r²SCAN+rVV10 gives tetragonal ordered HfSn0.5Ge0.5Te (P-4m2) an energy above the convex hull of competing phases of 35 meV per atom and a D(EF) of 0.13 per eV per atom. r2SCAN meta-GGA gives orthorhombic LaAu (Pnma) an energy above the convex hull of competing phases of -73 meV per atom. r²SCAN+D4 predicts that triclinic ordered GaI0.5Br0.5 (P-1) has an energy above the convex hull of competing phases of 0 meV per atom. r²SCAN+rVV10 predicts that monoclinic CsHg2ScCl6 (C2/m) has an energy above the convex hull of competing phases of 54 meV per atom. HSE06 hybrid DFT gives rhombohedral TlY2GaS4 (R-3m) an energy above the convex hull of competing phases of 76 meV per atom. r2SCAN meta-GGA predicts that CsPb2S2F (Cm) has an energy above the convex hull of competing phases of 28 meV per atom. r²SCAN+rVV10 predicts that tetragonal NaIr2As2 (I4/mmm) has an energy above the convex hull of competing phases of 35 meV per atom and a D(EF) of 0.26 per eV per atom. r²SCAN+rVV10 predicts that orthorhombic Cs2P2S6 (Immm) has an energy above the convex hull of competing phases of -66 meV per atom.